Calculated properties

Calculations on the reaction Ir(CO)2* → Ir(CO)* + CO* on Ir(211) with rev-vdW-DF2 yield a Ir-C distance in the transition state (breaking bond) of 2.37 Å, a magnitude of the transition state's imaginary frequency (rigid slab) of 175 cm-1, a net Bader charge on the adsorbate in the transition state of -0.16 e and a zero-point correction to the forward barrier of -0.01 eV.